{"formula": "Ca2InAsN4", "sg": "Pmn21", "case": "(230) surface", "xc": "DFT-r2SCAN", "surface energy [J/m2]": 0.98}